Computed values

Calculations on polar orthorhombic (Pca21) ZrO₂ with Y on 6.25% of the cation sites and Mo on 3.12% of the cation sites (zero pressure, single Zr₂₉Y₂MoO₆₄ SQS realization, uniform (no nucleation or domain walls) switching via Pbcm with through-plane O displacement past the cations) with r²SCAN+rVV10 yield a mean distance moved by the anions relative to the cations of 0.705 Å and an effective charge of an anion over its travel of -2.02 e.
With r²SCAN+rVV10, we obtain for the noncentrosymmetric orthorhombic Pca2₁ polymorph of ZrO₂ ((011) film at +2% in-plane biaxial strain, single-domain switching, cross-plane oxygen motion through Pbcm) a mean distance moved by the anions relative to the cations of 0.743 Å and an effective charge of an anion over its travel of -2.04 e.
Calculations on Gd-doped polar orthorhombic HfO₂ (Pca2₁) with Gd on 12.5% of cation sites and charge-compensating vacancies on 3.12% of O sites (0% biaxially strained (001) film, disorder represented by a single Hf₂₈Gd₄O₆₂ SQS, concerted polarization flip, polar and spacer layers exchanging roles) with r²SCAN+rVV10 yield a mean distance moved by the anions relative to the cations of 0.478 Å and an effective charge of an anion over its travel of -1.97 e.
With r²SCAN+rVV10, we obtain for Gd-doped polar orthorhombic HfO₂ (Pca2₁) with Gd on 6.25% of cation sites and charge-compensating vacancies on 1.56% of O sites (-3% biaxially strained (001) film, disorder represented by a single Hf₃₀Gd₂O₆₃ SQS, concerted polarization flip, polar and spacer layers exchanging roles) a mean distance moved by the anions relative to the cations of 0.581 Å and an effective charge of an anion over its travel of -2.05 e.
With r²SCAN+rVV10, we obtain for strontium- and tin-codoped wurtzite AlN, with 25% and 25% of cation sites occupied, respectively (zero pressure, single Al₂₄Sr₁₂Sn₁₂N₄₈ SQS realization, uniform (no nucleation or domain walls) switching through the layered hexagonal structure) a mean distance moved by the anions relative to the cations of 1.211 Å and an effective charge of an anion over its travel of -3.00 e.
Calculations on polar orthorhombic (Pca21) Hf₀.₅Zr₀.₅O₂ with Ca on 6.25% of the cation sites and Ta on 12.5% of the cation sites (zero stress, single Hf₁₃Zr₁₃Ta₄Ca₂O₆₄ SQS cell, homogeneous polarization switching with polar and spacer layers interchanged) with r²SCAN+rVV10 yield a mean distance moved by the anions relative to the cations of 0.569 Å and an effective charge of an anion over its travel of -1.96 e.
Calculations on magnesium- and hafnium-codoped wurtzite AlN, with 8.33% and 8.33% of cation sites occupied, respectively ((0001) thin film, in-plane biaxial strain -2%, one Al₄₀Mg₄Hf₄N₄₈ quasirandom supercell, homogeneous ferroelectric switching along the path through the planar h-BN-like configuration) with r²SCAN+rVV10 yield a mean distance moved by the anions relative to the cations of 1.222 Å and an effective charge of an anion over its travel of -2.93 e.